First-principles data

Crystal	Symmetry	System	Functional	Result
orthorhombic Ca1 Li1 Sb1	Pnma, no. 62	temperature: 300, doping: 20	r2SCAN meta-GGA	conductivity effective mass at an electron concentration of 10²⁰ cm⁻³ and 300 K 0.52 m_0; complexity factor (n-type, 10²⁰ carriers/cm³, 300 K) 4.3; maximum n-type power factor along the best axis at 300 K (τ = 10 fs) 19.1 μW/(cm K²); hole m*_cond at p = 10²⁰ cm⁻³ and 300 K 0.40 m_0; N_v*K* for holes (p = 10²⁰ cm⁻³, T = 300 K) 1.2; best-axis power factor S²σ at optimal hole doping at 300 K for a relaxation time of 10 fs 3.5 μW/(cm K²)
orthorhombic Al1 Ni5 Si2	Pbam, no. 55	-	DFT (PBE)	net spin moment 0.0 μB/atom
orthorhombic Bi1 Mn2 N1 Th1	Cmcm, no. 63	-	r2SCAN+rVV10	enthalpy of formation -0.9 eV per atom
rhombohedral Gd1 N2 Ti1	R-3m, no. 166	-	DFT (PBE)	bulk modulus B 200 GPa